Computed values

Calculations on the reaction O-GaMe2* → O-Ga(CH2)* + CH4 (hydrogen transfer between ligands; following O-H* + GaMe3 → O-GaMe2* + CH4; the grafted Ga is bonded to one O and one OH of the surface) on α-cristobalite SiO2(101) surface with a single-silanol density of 4.9 nm⁻² (1.63 nm² simulation cell) with r2SCAN+rVV10 (remark: not checked against measurements; a lower path may exist) yield an Ea of 3.71 eV.